Calculated properties

formula	symmetry	theory	remark	formation enthalpy [eV per atom]	experiment
CaSr2B2O6	No. 12	LDA	doubtful: it includes the strain energy of another functional's geometry	-3.24	-
ZnAgCuPt	No. 99	GGA-PBEsol	-	-0.16	-
InSc2Y3N6	No. 65	PET-OMAD-S (machine-learned potential)	-	-1.54	-
AlAsO4	Cmmm	HSE	doubtful: it includes the strain energy of another functional's geometry	-2.08	AlAsO4 (P3121): formation enthalpy = -1431.1 kJ/mol, or -2.4721 eV/atom (298.15 K)